First-principles data

Compound	Space group	Theory	Result
Sc6Ge2SeS3	C2/m	r2SCAN	ε″ (interband, 3 eV) 8.4; ε″ (interband, 5 eV) 6.9
Ta3In	P4/mmm	r2SCAN	ε″ (interband, 0.5 eV) 32; ε″ (interband, 0.75 eV) 25; ε″ (interband, 1 eV) 28; ε″ (interband, 1.25 eV) 28; ε″ (interband, 1.5 eV) 35; ε″ (interband, 2 eV) 22